| crystal | space group | functional | result |
|---|---|---|---|
| WSeTe | P-6m2 | r2SCAN+D3(BJ) | density 9.447 g/cm³; mean distance to the nearest neighbour 2.628 Å |
| ZrNiRh2 | Pmmm | DFT-r2SCAN | density 10.19 g/cm³; mean distance to the nearest neighbour 2.715 Å; lattice constant a 3.761 Å; lattice constant b 3.917 Å; lattice constant c 3.933 Å; mean distance from the Ni site to its 12 nearest neighbours 2.737 Å |
| InB3N2As2 | Pmm2 | HSE06+D3 | density 4.343 g/cm³; mean distance to the nearest neighbour 1.756 Å; lattice constant a 3.170 Å; lattice constant b 6.969 Å; lattice constant c 5.628 Å; mean distance from the In site to its 3 nearest neighbours 2.094 Å |
| trigonal Pb5HgSe3Te3 | P3m1, trigonal | DFT-HSE06 | density 8.360 g/cm³; mean distance to the nearest neighbour 3.097 Å; lattice constant a 4.442 Å; lattice constant c 21.58 Å; mean distance from the Hg site to its 6 nearest neighbours 2.962 Å |
| GaAl2P3 | P3m1 | DFT-r2SCAN | density 2.938 g/cm³; mean distance to the nearest neighbour 2.365 Å; lattice constant a 3.864 Å; lattice constant c 18.93 Å; mean distance from the P site to its 4 nearest neighbours 2.366 Å |
| rhombohedral CdBe3S3Te | R3m, rhombohedral | DFT-PBEsol | density 4.074 g/cm³; mean distance to the nearest neighbour 2.223 Å; lattice constant a 7.511 Å; lattice constant c 9.090 Å; mean distance from the Be site to its 4 nearest neighbours 2.232 Å |
| Ru2CuAl3 | P4/mmm | DFT-r2SCAN | density 7.269 g/cm³; mean distance to the nearest neighbour 2.546 Å; lattice constant a 3.037 Å; lattice constant c 8.586 Å; mean distance from the Ru site to its 8 nearest neighbours 2.565 Å |
| cubic K3SeF | Pm-3m, cubic | DFT-r2SCAN | density 2.702 g/cm³; mean distance to the nearest neighbour 2.759 Å; lattice constant a 5.096 Å; mean distance from the Se site to its 12 nearest neighbours 3.603 Å |
| TiSiSe | P4/nmm | DFT-PBEsol | density 5.441 g/cm³; mean distance to the nearest neighbour 2.570 Å; lattice constant a 3.468 Å; lattice constant c 7.865 Å; mean distance from the Si site to its 8 nearest neighbours 2.554 Å |
| orthorhombic Sr-Au-Ag compound Sr2Au3Ag4 | Fmmm, orthorhombic | DFT-PBEsol | density 10.55 g/cm³; mean distance to the nearest neighbour 2.848 Å; lattice constant a 5.497 Å; lattice constant b 9.629 Å; lattice constant c 14.24 Å; mean distance from the Au site to its 8 nearest neighbours 2.844 Å |
| tetragonal sodium gallium sulfide (NaGaS2) | I-42d, tetragonal | DFT-HSE06 | density 2.822 g/cm³; mean distance to the nearest neighbour 2.406 Å; lattice constant a 6.288 Å; mean distance from the Na site to its 4 nearest neighbours 2.779 Å |
| rhombohedral rubidium yttrium indium iodide (RbYIn2I6) | R3, rhombohedral | DFT-HSE06 | density 3.919 g/cm³; mean distance to the nearest neighbour 3.180 Å; lattice constant a 8.675 Å; lattice constant c 22.73 Å; mean distance from the I site to its first shell of neighbours 3.039 Å |
| orthorhombic Ba-Pb-Bi compound Ba2PbBi2 | Cmc21, orthorhombic | DFT-HSE06 | density 7.212 g/cm³; mean distance to the nearest neighbour 3.274 Å; lattice constant a 4.887 Å; lattice constant b 22.05 Å; lattice constant c 7.693 Å; mean distance from the Pb site to its 4 nearest neighbours 3.241 Å |
| rhombohedral cesium indium phosphide (Cs3In3P2) | R-3m, rhombohedral | DFT-r2SCAN | density 4.954 g/cm³; mean distance to the nearest neighbour 3.154 Å; lattice constant a 6.065 Å; lattice constant c 25.41 Å; mean distance from the In site to its 2 nearest neighbours 2.861 Å |
| monoclinic La2Sc4Sb2S | Cm, monoclinic | DFT-r2SCAN | density 5.119 g/cm³; mean distance to the nearest neighbour 2.822 Å; lattice constant a 12.42 Å; lattice constant b 4.062 Å; lattice constant c 9.437 Å; β of the conventional cell 92.20 ° |
| hexagonal vanadium germanide (V5Ge) | P-62m, hexagonal | DFT-r2SCAN | density 6.690 g/cm³; mean distance to the nearest neighbour 2.636 Å; lattice constant a 4.575 Å; lattice constant c 4.483 Å; mean distance from the V site to its 12 nearest neighbours 2.676 Å |
| cubic V-Os-Co compound V6OsCo | Pm-3, cubic | DFT-r2SCAN | density 8.876 g/cm³; mean distance to the nearest neighbour 2.397 Å; lattice constant a 4.700 Å; mean distance from the Os site to its 12 nearest neighbours 2.634 Å |
| TiVAs | P-62m | DFT-r2SCAN | density 6.384 g/cm³; mean distance to the nearest neighbour 2.543 Å; lattice constant a 6.725 Å; lattice constant c 3.461 Å; mean distance from the V site to its 12 nearest neighbours 2.788 Å |
| orthorhombic mercury zinc telluride (Hg3ZnTe4) | Pmm2, orthorhombic | DFT-r2SCAN | density 7.254 g/cm³; mean distance to the nearest neighbour 2.751 Å |
| cubic SbTe | Fm-3m, cubic | DFT-r2SCAN | density 6.627 g/cm³; mean distance to the nearest neighbour 3.149 Å; lattice constant a 6.299 Å; mean distance from the Sb site to its 6 nearest neighbours 3.149 Å |
| tetragonal Zr-Au compound Zr5Au3 | P4/mmm, tetragonal | DFT-PBEsol | density 10.78 g/cm³; mean distance to the nearest neighbour 2.929 Å; lattice constant a 3.271 Å; lattice constant c 15.06 Å; mean distance from the Zr site to its 12 nearest neighbours 3.095 Å |
| rhombohedral Al7P4Sb3 | R3m, rhombohedral | DFT-r2SCAN | density 3.336 g/cm³; mean distance to the nearest neighbour 2.444 Å; lattice constant a 4.078 Å; lattice constant c 70.32 Å; mean distance from the Al site to its 4 nearest neighbours 2.506 Å |
| trigonal Ni-Cu-In compound Ni2CuIn2 | P3m1, trigonal | DFT-PBEsol | density 8.732 g/cm³; mean distance to the nearest neighbour 2.475 Å; lattice constant a 4.226 Å; lattice constant c 5.048 Å; mean distance from the Cu site to its 11 nearest neighbours 2.732 Å |
| tetragonal Mn-Pd-In compound MnPd4In5 | P4/mmm, tetragonal | DFT-PBEsol | density 10.24 g/cm³; mean distance to the nearest neighbour 2.811 Å; lattice constant a 3.189 Å; lattice constant c 16.81 Å; mean distance from the Mn site to its 8 nearest neighbours 2.819 Å |